Within HSE06 hybrid DFT, a Si dangling bond (backed by three Si, a centre of the Pb family) near the interface of SiO2/Si(111) (model 2) (1.1 Å into the Si from interface 2) (remark: one site in one model; this method missed its lab check) is found to have an a_iso (29Si, atom with the most spin, q = 0) of -281.6 MHz.